Computed values

Calculations on orthorhombic Ti₃B₄ [No. 71] with RPBE//rev-vdW-DF2 (remark: not checked against measurements) yield an enthalpy of formation at 298 K (harmonic approximation) of -0.925 eV/atom.